* TiN(100) (clean surface), MoO2Cl2 adsorbed on a full inhibitor layer of acetylacetone (enol) (bound by Hacac → C5H7O2* + ½ H2; 3.4 per nm²), less one molecule per cell,, 1.78 nm² cell: r2SCAN+rVV10 (remark: not checked against measurements; it binds more strongly between the inhibitors; the adsorbed precursor is ionized, so this holds only at about one per cell) ΔE_ads for the molecularly adsorbed state (negative = stable) -1.14 eV
* amorphous Si3N4 with 4.3 NH2 and 4.3 NH per nm², bis(ethylcyclopentadienyl)ruthenium adsorbed on a full inhibitor layer of 2,2,6,6-tetramethyl-3,5-heptanedione (enol) (bound by Hthd + NH2* → C11H19O2* + NH3; 1.7 per nm²), less one molecule per cell,, 1.16 nm² cell: rev-vdW-DF2//r2SCAN+rVV10 (remark: not checked against measurements; crowded by its periodic images; one patch of a glass that a learned potential made; the reference layer relaxed to a lower form; the slab has a lower form) ΔE_ads for the molecularly adsorbed state (negative = stable) -0.91 eV
* bare Mo(110), bis(cyclopentadienyl)dihydridomolybdenum adsorbed on a full inhibitor layer of aniline (bound by aniline → C6H6N* + ½ H2; 2.6 per nm²), 1.54 nm² cell: rev-vdW-DF2//r2SCAN+rVV10 (remark: not checked against measurements) ΔE_ads for the molecularly adsorbed state (negative = stable) -0.68 eV
* a-SiO2 with an OH site density of 4.1 sites/nm², (cyclopentadienyl)tris(dimethylamido)hafnium adsorbed on a full inhibitor layer of 2,2,6,6-tetramethyl-3,5-heptanedione (enol) (bound by Hthd + OH* → C11H19O2* + H2O; 1.4 per nm²), less one molecule per cell,, 1.45 nm² cell: HSE06-D3(BJ)//r2SCAN+rVV10 (remark: not checked against measurements; one patch of a glass that a learned potential made; the slab has a lower form) ΔE_ads for the molecularly adsorbed state (negative = stable) -1.12 eV
* clean (110) facet of W, HfCl4 adsorbed on a full inhibitor layer of bis(dimethylamino)dimethylsilane (bound by SiMe2(NMe2)2 → SiC4H12N* + C2H6N*; 1.3 per nm²), less one molecule per cell,, 1.48 nm² cell: optB88-vdW//r2SCAN+rVV10 (remark: not checked against measurements) ΔE_ads for the molecularly adsorbed state (negative = stable) -2.58 eV
* amorphous Al2O3 with 7.2 OH per nm², MoCl5 adsorbed on a full inhibitor layer of benzotriazole (bound by benzotriazole + OH* → C6H4N3* + H2O; 3.6 per nm²), less one molecule per cell,, 1.11 nm² cell: r2SCAN+rVV10 (remark: not checked against measurements; one patch of a glass that a learned potential made; the slab has a lower form) ΔE_ads for the molecularly adsorbed state (negative = stable) -1.56 eV
* clean (0001) facet of Ru, MoCl5 adsorbed on a full inhibitor layer of (dimethylamino)trimethylsilane (bound by SiMe3(NMe2) → SiC5H14N* + ½ H2; 1.9 per nm²), 1.57 nm² cell: r2SCAN+rVV10 (remark: not checked against measurements; the inhibitors move aside, over an unknown barrier) ΔE_ads for the molecularly adsorbed state (negative = stable) -5.16 eV
* a-HfO2 with an OH site density of 6.7 sites/nm², methoxo(methyl)bis(methylcyclopentadienyl)hafnium adsorbed on a full inhibitor layer of butylphosphonic acid (bound by BuPO3H2 + OH* → PC4H10O3* + H2O; 3.3 per nm²), less one molecule per cell,, 1.19 nm² cell: HSE06-D3(BJ)//r2SCAN+rVV10 (remark: not checked against measurements; one patch of a glass that a learned potential made) ΔE_ads for the molecularly adsorbed state (negative = stable) -1.28 eV